Relaxed structures from a DFT study of these cases:
- N on O's site with added H near the interface of amorphous Al2O3 on amorphous In3GaZn2O8
- N on O's site near the interface of amorphous Al2O3 on amorphous In3GaZn2O8

They can include metastable forms and reference structures, such as a clean host or a free molecule. Learned potentials proposed many of the starting structures, and made any amorphous part.

A periodic cell (Al52Ga10HIn30NO157Zn20, charge +6), relaxed in r2SCAN:
271
Lattice="11 0 0 0 11 0 0 0 26.1985" pbc="T T T"
In 8.193 3.374 0.241
O 0.345 10.032 0.237
O 7.574 9.364 0.265
In 2.593 3.751 0.489
Zn 6.76 0.058 0.675
Zn 3.474 0.336 0.702
O 5.651 7.172 0.711
In 9.467 9.081 0.928
Ga 5.812 5.291 1.009
O 6.052 2.998 1.148
In 0.081 6.055 1.066
In 3.578 7.46 1.142
O 9.487 4.564 1.251
O 3.918 5.21 1.337
O 1.41 7.69 1.276
Zn 10.847 2.909 1.504
O 3.338 9.657 1.726
O 3.329 2.122 1.822
Zn 1.38 9.659 2.004
O 9.476 1.771 2.22
O 1.062 4.311 2.236
O 9.613 7.25 2.26
O 1.063 0.651 2.54
O 5.969 10.974 2.457
O 6.757 5.557 2.645
In 5.325 2.01 2.82
Zn 8.652 5.494 2.774
O 9.051 9.997 2.902
Ga 10.372 0.369 3.232
Zn 3.985 5.116 3.265
O 4.29 7.184 3.255
Ga 2.38 1.612 3.354
In 4.346 9.614 3.523
O 0.339 9.402 3.727
Ga 9.864 8.212 3.832
Zn 8.927 2.652 3.868
O 3.783 0.633 4.141
O 7.134 1.801 4.142
In 7.343 10.587 4.068
O 4.697 3.582 4.17
In 0.655 4.577 4.247
H 1.012 7.229 4.163
O 9.522 4.475 4.316
In 6.398 6.922 4.279
O 0.244 6.82 4.59
O 6.007 9.055 4.641
O 1.757 2.733 4.712
O 10.239 1.333 4.829
O 2.577 5.34 4.814
O 8.482 7.699 4.939
Zn 3.332 7.051 5.034
O 3.217 8.908 5.284
Zn 1.412 9.655 5.293
O 6.88 5.119 5.471
In 6.318 3.09 5.567
In 3.281 3.777 6.015
O 5.046 6.799 6.023
O 8.08 10.472 6.025
Zn 3.747 0.512 6.129
Zn 1.074 1.67 6.243
In 8.745 5.016 6.354
O 4.663 2.247 6.526
In 9.184 1.089 6.614
O 8.182 2.934 6.647
O 0.112 4.559 6.561
Zn 0.251 7.154 6.603
O 10.995 9.052 6.632
O 1.926 10.957 6.583
In 5.003 8.655 6.863
In 8.767 8.664 6.968
Zn 5.836 5.556 7.289
O 9.525 6.666 7.413
O 4.772 10.598 7.48
O 2.129 2.807 7.57
N 0.747 4.798 7.658
O 1.338 5.887 7.71
O 10.925 1.094 7.754
O 4.216 4.632 7.877
O 6.934 8.72 7.967
Ga 0.539 10.288 8.002
O 7.377 5.022 8.267
O 8.39 0.852 8.545
In 6.582 10.916 8.45
In 4.028 2.47 8.627
O 4.353 8.074 8.833
In 7.84 2.989 8.917
O 9.791 9.519 8.933
O 6.023 1.931 8.997
In 0.511 2.92 9.162
O 9.676 3.952 9.247
Zn 8.996 5.771 9.209
O 1.584 9.787 9.438
In 3.836 9.959 9.62
O 3.295 0.923 9.754
In 3.859 5.33 9.834
In 6.308 7.988 9.955
O 1.883 3.996 10.328
O 5.961 10.087 10.31
In 9.32 0.308 10.368
O 8.294 7.194 10.36
Ga 9.797 8.324 10.377
O 0.028 1.391 10.488
O 4.444 3.368 10.601
Zn 1.704 8.196 10.563
Zn 1.687 0.467 10.724
O 0.094 7.104 10.71
O 5.486 6.268 10.795
O 7.952 1.921 10.915
Zn 5.892 2.03 11.008
O 2.703 6.604 10.98
O 3.145 9.275 11.636
O 9.657 9.677 11.65
Ga 2.934 3.058 11.667
In 1.125 5.47 11.876
Zn 8.031 6.406 12.192
O 2.191 1.516 12.3
In 4.313 7.239 12.263
In 9.012 2.878 12.369
O 10.728 3.975 12.44
O 6.075 8.384 12.526
Zn 5.791 10.295 12.534
O 5.392 1.155 12.604
O 7.783 4.614 12.609
O 2.921 4.488 12.786
O 10.046 1.282 13.326
Ga 9.901 9.061 13.391
O 8.649 7.668 13.474
Ga 0.876 1.462 13.59
In 2.481 9.426 13.635
O 0.592 8.399 13.708
O 0.744 5.731 13.977
O 3.388 7.523 14
Ga 5.871 1.974 14.164
O 5.595 3.808 14.237
Al 10.898 4.246 14.201
O 7.729 2.415 14.269
Al 7.381 4.262 14.309
Zn 3.777 4.462 14.439
In 6.988 8.386 14.548
O 1.382 10.963 14.494
O 6.33 10.375 14.555
O 0.914 2.91 14.711
O 9.404 9.956 14.908
O 9.335 4.5 14.989
Al 0.674 7.132 14.965
In 9.131 1.048 15.268
O 7.189 5.735 15.348
O 3.048 9.367 15.692
O 5.232 1.514 15.862
O 3.994 5.762 15.927
O 10.135 7.25 15.859
Al 3.592 7.62 15.874
O 5.548 7.667 15.949
Al 8.896 5.972 15.972
O 2.979 3.515 16.239
O 1.869 6.875 16.194
Al 1.803 10.506 16.232
Al 6.099 10.978 16.202
Al 5.696 5.846 16.442
Al 9.697 8.942 16.366
Al 1.194 2.636 16.5
O 8.005 8.423 16.591
O 10.358 2.063 16.674
Al 2.317 5.186 16.693
O 7.749 0.382 16.752
O 2.027 1.127 16.823
Al 4.513 2.825 16.903
O 0.274 9.686 16.894
O 0.592 4.318 16.996
O 5.705 4.143 17.189
Al 9.731 3.566 17.412
O 5.461 9.829 17.372
O 8.829 5.138 17.526
Al 6.49 8.262 17.495
O 7.999 2.847 17.808
O 3.807 7.74 17.854
O 6.56 6.388 17.981
Al 7.218 4.414 18.115
O 2.558 10.239 18.179
Al 7.847 1.19 18.328
Al 4.054 9.393 18.338
O 4.166 1.987 18.395
O 2.496 5.287 18.436
Al 2.501 1.105 18.649
Al 0.798 9.573 18.623
O 1.372 2.549 18.737
Al 2.67 6.944 18.942
Al 1.075 4.349 19.086
O 6.422 0.578 19.196
O 10.147 3.471 19.199
O 1.286 7.976 19.179
O 6.783 8.542 19.247
O 10.095 9.052 19.219
O 9.273 0.843 19.33
O 0.739 0.166 19.495
Al 10.832 1.815 19.488
O 0.002 5.713 19.515
Al 7.171 6.813 19.688
Al 5.003 1.527 19.913
O 7.45 4.703 19.873
Al 10.621 7.416 19.922
Al 9.379 5.019 19.989
O 8.876 6.79 20.056
O 4.49 9.354 20.143
Al 9.425 10.311 20.227
Al 6.339 9.985 20.293
O 3.296 0.869 20.366
O 3.406 6.761 20.528
O 1.858 4.248 20.849
O 5.83 2.826 20.923
O 5.902 6.387 20.881
O 7.935 10.177 21.082
O 0.416 1.844 21.227
Al 0.914 0.13 21.341
Al 6.08 4.635 21.27
Al 4.781 7.757 21.271
O 5.5 0.342 21.419
Al 3.741 10.482 21.458
Al 2.934 5.452 21.599
O 2.048 9.796 21.563
O 9.714 4.635 21.705
O 0.105 7.391 21.651
O 10.386 10.352 21.7
Al 1.401 3.01 22.01
O 6.121 8.748 21.993
Al 6.403 1.686 22.2
O 4.352 4.56 22.218
Al 1.686 8.085 22.373
Al 0.135 5.678 22.491
O 3.595 8.183 22.603
Al 7.571 9.432 22.628
O 8.1 2.066 22.661
O 7.117 4.711 22.809
O 1.888 6.24 22.77
Al 8.672 3.8 22.85
O 2.769 2.322 22.959
O 0.647 3.945 23.23
O 3.881 10.825 23.317
Al 10.501 9.972 23.401
O 0.898 0.378 23.487
Al 4.135 3.325 23.46
O 9.025 8.812 23.462
O 5.576 2.276 23.684
O 7.027 10.872 23.653
Al 2.552 0.802 23.858
O 0.764 8.758 23.881
O 10.167 5.838 23.992
Al 8.314 1.098 24.178
Al 6.582 5.663 24.211
O 5.045 6.372 24.243
Al 4.12 7.806 24.213
Al 5.339 10.663 24.282
Al 9.355 7.304 24.364
O 9.197 3.467 24.536
O 9.747 0.183 24.619
Al 10.914 4.017 24.786
O 7.648 6.995 24.825
O 5.361 8.996 24.835
O 4.036 3.33 25.255
Al 0.398 0.689 25.359
O 2.835 7.999 25.408
O 2.223 0.771 25.567
Al 5.611 2.433 25.582
O 6.614 4.575 25.631
Al 1.087 8.416 25.615
O 7.447 1.613 25.663
O 5.117 0.63 25.806
O 1.072 4.917 25.831
O 10.341 7.658 25.836
Al 6.57 8.093 25.752
O 0.192 2.421 25.854

A periodic cell (Al52Ga10HIn30NO157Zn20, charge +6), relaxed in r2SCAN:
271
Lattice="11 0 0 0 11 0 0 0 26.1985" pbc="T T T"
O 7.596 9.411 0.214
O 0.311 10.081 0.238
In 8.186 3.334 0.335
In 2.627 3.837 0.473
Zn 6.776 0.073 0.717
Zn 3.442 0.378 0.696
O 5.641 7.308 0.727
Ga 5.827 5.449 1.005
In 0.08 6.113 1.023
In 9.444 9.094 1.007
O 6.074 2.929 1.142
In 3.549 7.546 1.142
O 9.47 4.673 1.192
O 1.386 7.761 1.237
O 3.943 5.289 1.325
Zn 10.889 3.054 1.494
O 3.269 9.722 1.744
O 3.287 2.183 1.795
Zn 1.313 9.706 2.029
O 9.444 2.003 2.174
O 1.069 4.453 2.229
O 9.638 7.286 2.314
O 5.914 0 2.466
O 1.001 0.723 2.522
O 6.715 5.646 2.673
Zn 8.611 5.559 2.72
O 8.911 10.297 2.71
In 5.295 2.025 2.821
Ga 10.28 0.488 3.142
O 4.229 7.265 3.249
Ga 2.323 1.692 3.324
Zn 3.995 5.167 3.256
In 4.329 9.671 3.512
O 0.171 9.501 3.704
Zn 8.9 2.754 3.878
Ga 10.067 7.988 3.979
O 3.734 0.704 4.109
O 7.133 1.829 4.145
O 4.712 3.619 4.146
In 7.336 10.605 4.073
In 0.657 4.824 4.233
O 9.494 4.58 4.299
In 6.307 7.008 4.325
O 5.995 9.095 4.59
O 1.703 2.843 4.655
O 10.164 1.365 4.8
O 2.636 5.354 4.797
O 0.341 6.88 4.78
Zn 3.142 7.145 4.946
O 8.497 7.794 4.982
Zn 1.31 9.643 5.223
O 3.15 8.993 5.294
In 6.326 3.167 5.532
O 6.817 5.23 5.503
In 3.274 3.804 5.996
Zn 3.765 0.552 6.074
Zn 1.014 1.803 6.148
O 4.895 6.868 6.062
O 7.866 10.546 6.179
In 8.724 5.11 6.291
O 1.894 0.059 6.432
O 4.687 2.283 6.49
In 9.156 1.123 6.59
O 8.199 3.015 6.603
O 0.099 4.526 6.594
Zn 0.193 7.244 6.661
O 10.924 9.17 6.763
In 4.617 8.626 7.048
In 8.601 8.66 7.003
Zn 5.766 5.642 7.301
O 2.154 2.801 7.541
O 9.454 6.696 7.483
O 4.658 10.648 7.55
O 10.932 1.199 7.724
N 0.68 4.776 7.696
O 1.207 5.904 7.813
Ga 0.755 10.482 7.846
O 4.181 4.647 7.913
O 6.665 8.569 7.99
O 7.279 4.997 8.275
In 6.625 10.87 8.26
O 8.389 0.944 8.515
In 4.07 2.476 8.573
In 7.813 2.992 8.891
O 3.644 8.313 8.885
O 6.021 1.845 8.967
O 9.16 9.47 9.029
In 0.482 2.913 9.146
Zn 8.827 5.736 9.197
O 9.638 3.979 9.323
H 0.24 6.604 9.508
O 1.339 9.929 9.476
In 3.89 10.216 9.769
O 3.148 1.132 9.91
In 3.837 5.206 9.917
Zn 2.093 8.094 10.139
In 6.544 8.108 10.139
O 0.255 7.261 10.215
O 6.002 10.166 10.236
In 9.221 0.275 10.34
Ga 9.785 8.364 10.325
O 1.921 3.791 10.404
O 8.418 7.087 10.533
O 10.835 1.516 10.565
O 4.564 3.327 10.582
O 5.388 6.458 10.59
Zn 1.39 0.389 10.746
O 7.963 1.915 10.966
Zn 6 2.014 11.009
O 2.639 6.424 11.128
Ga 3.07 2.617 11.532
O 3.224 9.215 11.605
O 9.87 9.649 11.646
In 1.418 5.06 12.187
In 4.335 7.328 12.179
O 2.14 1.2 12.313
Zn 8.371 6.204 12.338
In 9.169 2.807 12.379
O 6.148 8.449 12.436
O 5.364 1.173 12.623
Zn 5.808 10.332 12.634
O 7.873 4.493 12.717
O 3.067 3.951 12.821
O 10.66 4.139 12.782
O 10.056 1.141 13.338
Ga 9.993 9.037 13.409
O 8.714 7.659 13.465
Ga 0.881 1.299 13.639
O 0.633 8.22 13.646
In 2.477 9.357 13.594
O 3.469 7.493 13.963
Ga 5.938 1.964 14.188
O 1.105 5.529 14.247
O 7.799 2.316 14.326
O 5.712 3.78 14.342
Al 7.516 4.178 14.441
Zn 3.851 4.299 14.464
In 7.023 8.295 14.506
O 1.298 10.769 14.531
Al 10.997 4.203 14.643
O 6.387 10.289 14.574
O 0.946 2.713 14.735
O 9.414 9.848 14.949
Al 0.776 7.059 14.99
In 9.19 0.963 15.309
O 9.312 4.402 15.291
O 7.218 5.712 15.384
O 3.153 9.353 15.643
O 5.27 1.457 15.871
O 4.003 5.718 15.867
O 10.237 7.162 15.853
Al 3.655 7.601 15.852
O 5.596 7.619 15.924
Al 8.813 6.126 16.177
Al 1.865 10.412 16.244
Al 6.131 10.927 16.21
O 3.011 3.463 16.25
O 1.947 6.95 16.258
Al 5.691 5.778 16.431
Al 9.782 8.839 16.387
Al 1.25 2.564 16.541
O 0.566 4.326 16.605
Al 2.31 5.171 16.596
O 8.12 8.104 16.617
O 10.379 2.01 16.737
O 7.789 0.289 16.773
O 2.076 1.042 16.806
Al 4.53 2.766 16.918
O 0.329 9.607 16.901
O 5.69 4.104 17.222
Al 9.686 3.598 17.271
O 5.52 9.754 17.36
Al 6.521 8.176 17.494
O 8.828 5.177 17.679
O 7.989 2.841 17.755
O 3.875 7.681 17.849
O 6.528 6.336 17.999
Al 7.194 4.388 18.162
O 2.605 10.165 18.163
Al 7.855 1.182 18.311
Al 4.105 9.334 18.331
O 4.171 1.932 18.402
O 2.411 5.249 18.359
Al 2.508 1.051 18.64
O 1.399 2.583 18.592
Al 0.84 9.544 18.632
Al 2.673 6.898 18.893
O 10.201 3.491 19.091
O 6.429 0.57 19.176
Al 1.113 4.322 19.203
O 1.304 7.944 19.186
O 6.81 8.509 19.235
O 10.122 9.052 19.206
O 9.288 0.839 19.3
O 0.797 0.19 19.417
Al 10.838 1.815 19.369
O 0.047 5.699 19.568
Al 7.177 6.784 19.711
Al 5.006 1.504 19.93
O 7.438 4.672 19.908
Al 9.385 5.007 19.92
Al 10.631 7.41 19.933
O 8.89 6.78 20.02
O 4.503 9.327 20.127
Al 9.425 10.311 20.204
Al 6.347 9.959 20.283
O 3.274 0.851 20.373
O 3.429 6.706 20.48
O 5.813 2.806 20.95
O 1.926 4.195 20.855
O 5.917 6.373 20.905
O 0.448 1.877 21.116
O 7.94 10.181 21.061
Al 0.944 0.161 21.308
Al 6.08 4.617 21.309
Al 4.783 7.736 21.254
O 5.494 0.322 21.39
Al 3.738 10.454 21.445
O 2.041 9.773 21.515
Al 2.947 5.449 21.608
O 10.408 10.379 21.645
O 9.694 4.64 21.664
O 0.066 7.422 21.665
Al 1.387 2.993 22.028
O 6.13 8.751 21.958
Al 6.417 1.643 22.213
O 4.365 4.573 22.248
Al 1.664 8.094 22.365
Al 0.083 5.692 22.48
O 8.106 2.097 22.626
O 3.591 8.15 22.579
Al 7.566 9.46 22.62
O 1.851 6.234 22.729
Al 8.673 3.826 22.852
O 7.106 4.718 22.853
O 2.77 2.348 22.977
O 0.592 3.942 23.21
O 3.877 10.822 23.289
O 0.914 0.42 23.377
O 9.029 8.856 23.438
Al 10.505 10.015 23.356
Al 4.156 3.321 23.473
O 7.023 10.938 23.597
O 5.572 2.241 23.693
Al 2.549 0.802 23.829
O 0.762 8.802 23.87
O 10.11 5.852 23.975
Al 8.345 1.178 24.167
Al 4.123 7.828 24.206
Al 6.586 5.684 24.255
O 5.036 6.383 24.297
Al 5.342 10.706 24.264
Al 9.342 7.349 24.36
O 9.176 3.422 24.543
O 9.776 0.239 24.562
Al 10.893 3.996 24.79
O 7.633 7.053 24.802
O 5.376 9.028 24.769
O 4.07 3.344 25.264
Al 0.385 0.711 25.374
O 2.831 8.061 25.39
O 2.201 0.74 25.526
Al 5.612 2.39 25.606
Al 1.072 8.487 25.616
O 7.446 1.607 25.654
O 6.674 4.665 25.723
Al 6.573 8.162 25.725
O 5.1 0.615 25.812
O 1.065 4.93 25.799
O 10.317 7.709 25.835
O 0.2 2.439 25.864

A periodic cell (Al52Ga10HIn30NO157Zn20, charge +6), relaxed in r2SCAN:
271
Lattice="11 0 0 0 11 0 0 0 26.1985" pbc="T T T"
O 0.389 10.051 0.244
In 8.237 3.289 0.262
O 7.631 9.322 0.3
In 2.631 3.728 0.452
Zn 6.792 0.015 0.676
Zn 3.48 0.311 0.694
O 5.686 7.152 0.697
O 9.524 4.662 1.038
Ga 5.817 5.257 0.975
In 0.165 6.081 1.009
In 9.523 9.068 1.033
In 3.622 7.488 1.114
O 6.066 2.962 1.157
O 1.467 7.702 1.211
O 3.932 5.208 1.301
Zn 10.886 3.073 1.425
O 3.342 9.669 1.75
O 3.304 2.123 1.816
O 9.421 1.979 2.033
Zn 1.373 9.596 2.073
O 1.101 4.373 2.22
O 9.721 7.209 2.306
Zn 8.631 5.545 2.529
O 6.004 10.968 2.462
O 1.041 0.571 2.63
O 6.75 5.533 2.623
In 5.314 1.995 2.832
O 9.093 10.217 2.789
Ga 10.278 0.599 3.076
Zn 3.969 5.136 3.221
O 4.3 7.202 3.222
Ga 2.365 1.603 3.343
In 4.404 9.645 3.519
Zn 8.787 2.723 3.739
O 0.427 9.107 3.738
Ga 10.163 7.812 4.01
In 7.424 10.574 4.05
O 3.822 0.682 4.103
O 7.113 1.81 4.149
O 9.496 4.465 4.051
O 4.758 3.642 4.154
In 0.672 4.61 4.227
In 6.347 6.94 4.22
O 6.088 9.044 4.591
O 10.121 1.479 4.706
O 1.756 2.751 4.691
O 2.603 5.355 4.769
O 8.527 7.615 4.943
O 10.997 6.459 5.029
Zn 3.243 7.107 4.957
O 3.313 8.944 5.294
Zn 1.436 9.556 5.264
O 6.916 5.222 5.506
In 6.377 3.158 5.57
In 8.947 5.442 5.844
In 3.361 3.8 5.923
O 4.981 6.812 5.982
Zn 3.758 0.522 6.095
Zn 1.003 1.616 6.133
O 8.076 10.562 6.058
O 1.944 10.948 6.448
O 4.711 2.256 6.49
In 9.159 1.278 6.569
O 8.149 3.135 6.718
O 10.89 4.208 6.721
O 0.071 8.915 6.672
Zn 0.256 7.036 6.891
In 4.984 8.608 6.926
In 8.819 8.732 6.956
Zn 5.817 5.561 7.175
O 2.253 2.68 7.433
O 9.325 6.674 7.486
O 4.737 10.579 7.469
O 10.902 0.969 7.582
N 0.471 4.453 7.815
O 4.152 4.648 7.85
O 6.97 8.765 7.941
Ga 0.57 10.277 7.935
H 1.663 3.17 8.029
O 0.945 5.591 7.999
In 6.633 10.96 8.216
O 8.391 0.947 8.504
In 4.068 2.575 8.617
O 6.723 5.066 8.776
O 5.986 1.89 8.95
In 7.701 3.038 8.905
O 9.852 9.504 8.93
O 4.509 8.136 8.991
Zn 8.51 5.883 9.099
O 1.717 9.818 9.332
O 9.313 4.169 9.452
In 3.958 10.107 9.642
O 3.359 1.054 9.825
In 4.643 5.394 9.859
In 6.491 8.261 10.066
In 10.956 3.298 10.229
O 6.087 10.324 10.22
In 9.19 0.203 10.313
Zn 2.054 8.127 10.318
O 10.898 1.284 10.41
O 1.846 3.97 10.393
O 8.406 7.319 10.391
Ga 10.007 8.282 10.367
Zn 1.635 0.551 10.536
O 4.538 3.411 10.619
O 0.406 7.168 10.674
O 3.098 6.527 10.844
O 7.891 1.818 10.941
Zn 5.862 1.82 10.951
O 5.91 6.493 11.117
Ga 2.992 3.037 11.629
O 3.231 9.281 11.626
O 9.73 9.639 11.625
In 1.45 5.611 11.853
Zn 7.82 6.372 12.117
O 2.076 1.538 12.196
O 10.603 3.876 12.267
In 4.413 7.434 12.281
In 8.787 2.771 12.498
O 7.689 4.562 12.626
O 6.084 8.671 12.577
O 5.235 1.276 12.672
O 2.93 4.41 12.825
Zn 5.675 10.468 12.76
O 9.987 1.273 13.379
O 8.556 7.617 13.432
Ga 9.833 8.992 13.352
Ga 0.834 1.45 13.548
In 2.402 9.414 13.591
O 0.543 8.395 13.703
O 0.661 5.734 13.803
Al 10.841 4.23 14.014
O 3.323 7.48 13.953
Ga 5.794 2.024 14.249
O 5.564 3.849 14.32
Al 7.338 4.285 14.338
O 7.659 2.406 14.36
Zn 3.763 4.51 14.466
O 1.378 10.984 14.479
O 0.876 2.947 14.627
In 7.029 8.484 14.588
O 6.344 10.482 14.653
O 9.322 4.514 14.872
Al 0.635 7.084 14.892
O 9.344 9.901 14.877
In 9.1 1 15.311
O 7.181 5.732 15.381
O 3.008 9.352 15.645
O 10.114 7.225 15.812
Al 3.563 7.615 15.85
O 5.192 1.543 15.942
Al 8.901 5.931 15.927
O 5.544 7.687 15.93
O 3.984 5.778 15.955
O 1.828 6.822 16.114
O 2.95 3.522 16.229
Al 1.794 10.514 16.225
Al 6.085 0.032 16.305
Al 9.7 8.916 16.349
Al 1.161 2.647 16.414
Al 5.69 5.864 16.457
O 10.345 2.073 16.638
O 8.004 8.447 16.615
Al 2.285 5.178 16.704
O 7.756 0.374 16.818
O 1.981 1.147 16.821
O 0.254 9.688 16.883
Al 4.475 2.865 16.953
O 0.582 4.292 17.019
O 5.685 4.162 17.228
Al 9.74 3.544 17.448
O 5.436 9.823 17.396
O 8.833 5.108 17.481
Al 6.486 8.268 17.502
O 7.996 2.84 17.831
O 3.762 7.742 17.83
O 6.564 6.404 17.982
Al 7.223 4.413 18.114
O 2.542 10.246 18.148
Al 4.026 9.384 18.349
Al 7.849 1.198 18.382
O 4.128 2.007 18.429
O 2.486 5.285 18.439
Al 0.784 9.574 18.62
Al 2.47 1.109 18.663
O 1.364 2.541 18.81
Al 2.664 6.937 18.953
Al 1.079 4.335 19.105
O 6.402 0.577 19.198
O 10.134 3.461 19.23
O 1.283 7.974 19.169
O 10.096 9.046 19.228
O 6.783 8.54 19.253
O 9.28 0.846 19.366
O 0.739 0.153 19.519
Al 10.836 1.813 19.542
O 0.001 5.704 19.512
Al 7.178 6.813 19.691
Al 4.981 1.516 19.93
O 7.462 4.703 19.87
Al 10.627 7.409 19.929
Al 9.383 5.017 20.014
O 8.882 6.788 20.06
O 4.48 9.332 20.14
Al 9.436 10.303 20.243
Al 6.336 9.972 20.302
O 3.285 0.837 20.377
O 3.412 6.749 20.528
O 5.834 2.808 20.926
O 1.864 4.251 20.863
O 5.908 6.373 20.876
O 7.938 10.175 21.081
O 0.415 1.828 21.27
Al 6.087 4.62 21.271
Al 4.792 7.743 21.263
Al 0.924 0.114 21.377
O 5.493 0.321 21.417
Al 3.741 10.451 21.471
Al 2.947 5.447 21.613
O 2.051 9.767 21.569
O 9.719 4.642 21.724
O 0.122 7.371 21.655
O 10.391 10.333 21.716
Al 1.418 3.003 22.02
O 6.135 8.738 21.973
Al 6.42 1.652 22.192
O 4.368 4.549 22.215
Al 1.701 8.074 22.387
Al 0.154 5.67 22.511
O 8.116 2.045 22.622
O 3.623 8.175 22.598
Al 7.584 9.419 22.627
Al 8.674 3.772 22.838
O 7.124 4.689 22.805
O 1.909 6.238 22.787
O 2.792 2.316 22.956
O 0.66 3.945 23.228
O 3.897 10.804 23.328
Al 10.503 9.95 23.416
O 0.933 0.354 23.484
Al 4.17 3.305 23.451
O 9.03 8.79 23.468
O 7.048 10.873 23.631
O 5.597 2.24 23.676
Al 2.578 0.8 23.863
O 0.771 8.742 23.885
O 10.199 5.825 24.029
Al 8.346 1.107 24.158
Al 6.606 5.633 24.221
O 5.07 6.354 24.241
Al 4.171 7.808 24.203
Al 5.368 10.659 24.282
Al 9.379 7.296 24.397
O 9.202 3.406 24.508
O 9.77 0.182 24.606
Al 10.905 4.023 24.776
O 7.676 6.957 24.835
O 5.432 8.984 24.815
O 4.082 3.316 25.242
Al 0.418 0.686 25.36
O 2.889 8.061 25.385
O 2.245 0.807 25.568
O 7.453 1.575 25.644
Al 5.647 2.408 25.581
O 6.644 4.521 25.626
Al 1.127 8.459 25.622
O 5.135 0.605 25.814
O 0.202 2.419 25.833
O 1.121 4.886 25.8
Al 6.624 8.079 25.757
O 10.358 7.689 25.859
